- rhombohedral MgGaInO4 (R3m, rhombohedral): PBEsol computed minimum vertical band gap 2.209 eV
- tetragonal MgCaRb2Sb2 (P-4m2, tetragonal), under uniaxial strain of -1% in the [001] direction: SCAN0 computed minimum vertical band gap 2.725 eV, strain energy 0.342 meV atom⁻¹, tension-positive uniaxial stress -0.264 GPa